ZnTh(BO3)2 (space group I-42d) | HSE06 hybrid DFT | calculated band gap 5.73 eV
cubic perovskite SrCrO3 (space group Pm-3m) | r2SCAN meta-GGA | calculated band gap 0.00 eV
K6CrMoO7F4 (space group P3m1) | HSE06 hybrid DFT | calculated band gap 4.65 eV
Sr(OH)2 (space group Pnma) | HSE06 hybrid DFT | calculated band gap 5.92 eV
Sr3AlO4F (space group I4/mcm) | HSE06 hybrid DFT | calculated band gap 5.92 eV
Cs3MoO3F3 (space group R3) | HSE06 hybrid DFT | calculated band gap 5.59 eV
ScMnAsO (space group P4/nmm) | r2SCAN+rVV10 | calculated band gap 0.00 eV
K6MoPO6F5 (space group P3m1) | HSE06 hybrid DFT | calculated band gap 4.70 eV
B2 HfRu | r2SCAN meta-GGA | calculated band gap 0.00 eV
Ba2AlF7 (space group P42/m) | HSE06 hybrid DFT | calculated band gap 8.64 eV
YHSe (space group P4/nmm) | r2SCAN meta-GGA | calculated band gap 0.45 eV
BaLaMgO2(BO3) (space group P4bm) | HSE06 hybrid DFT | calculated band gap 5.43 eV
BaSrAlO2(BO3) (space group P4bm) | HSE06 hybrid DFT | calculated band gap 4.90 eV
CrMoO3 (space group R-3) | HSE06 hybrid DFT | calculated band gap 2.55 eV
Ca9Sb2As4O2 (space group I4/m) | HSE06 hybrid DFT | calculated band gap 1.90 eV
BaMgGeO4 (space group I-4) | evGW0 | calculated band gap 6.86 eV
SrZn(CO3)2 (space group P-4n2) | DD-r2SCANH with spin-orbit coupling | calculated band gap 7.95 eV
Mn2NiTe (space group Cmme) | r2SCAN meta-GGA | calculated band gap 0.00 eV
KCaBi (space group P4/nmm) | HSE06 hybrid DFT | calculated band gap 1.41 eV
RaSrB2O5 (space group P4/nbm) | r2SCAN meta-GGA | calculated band gap 5.43 eV
CsCaBi (space group P4/nmm) | HSE06 hybrid DFT | calculated band gap 1.56 eV
scheelite SrWO4 | HSE06 hybrid DFT | calculated band gap 6.07 eV
YAP (YAlO3) | HSE06 hybrid DFT | calculated band gap 7.36 eV
BaSr2AlO4F (space group I4/mcm) | HSE06 hybrid DFT | calculated band gap 6.12 eV
SrGeO4H2 (space group I-42d) | HSE06 hybrid DFT | calculated band gap 6.16 eV